Computed values

Within revPBE, C2SiTi (P3m1, trigonal) is found to have a harmonic average of the effective mass of holes over crystal directions of 0.344 m0. Al6N8SiZn (Pm, monoclinic) was studied in PBEsol, where its harmonic average of the effective mass of holes over crystal directions equals 1.123 m0. InGaAl2O6 (Cm) (+4.5% biaxial strain in the (010) plane, other dimensions held) was studied in PBEsol, where its harmonic average of the effective mass of holes over crystal directions equals 4.808 m0, its strain energy Es equals 47.37 meV per atom and its mean in-plane normal stress in the tension-positive convention equals 14.50 GPa. Within r²SCAN+rVV10, titanium dioxide (Fm-3m, cubic) (on the lattice of ZrO2) is found to have a harmonic average of the effective mass of holes over crystal directions of 0.573 m0. Measurements on unstrained TiO2 (anatase, I41/amd) find a hole mass of 0.8 m_e (298 K). Within PBE+D3, AuBr (P42/ncm) (+1.2% biaxial strain in the (001) plane) is found to have a harmonic average of the effective mass of holes over crystal directions of 0.730 m0, a strain energy Es of 1.103 meV per atom and a mean in-plane normal stress in the tension-positive convention of 0.451 GPa. Within PBEsol, Ga2YBN4 (Pm) (remark: doubtful) is found to have a harmonic average of the effective mass of holes over crystal directions of 3.056 m0. Within rev-vdW-DF2, tin tetrabromide (P21/c, monoclinic) (at 2 GPa) is found to have a harmonic average of the effective mass of holes over crystal directions of 0.865 m0. rutile GeO2 (P42/mnm) (+3% shear strain between [110] and [001]) was studied in LDA, where its harmonic average of the effective mass of holes over crystal directions equals 1.297 m0, its strain energy Es equals 4.004 meV per atom and its shearing stress equals 4.712 GPa. Within r²SCAN+rVV10, h-BN (P63/mmc) (remark: doubtful) is found to have a harmonic average of the effective mass of holes over crystal directions of 1.010 m0. W3MoO12 (I4mm) was studied in PW91 (remark: doubtful: the gap is so narrow that the bands may be inverted), where its harmonic average of the effective mass of holes over crystal directions equals 1.595 m0. HfO6SnSr2 (I4/m, tetragonal) was studied in LDA+U (remark: doubtful), where its harmonic average of the effective mass of holes over crystal directions equals 2.463 m0. HfO6Pb2Ti (R3m, rhombohedral) was studied in r2SCAN, where its harmonic average of the effective mass of holes over crystal directions equals 0.635 m0 and its total energy with respect to the Imm2 structure equals -0.26 meV per atom.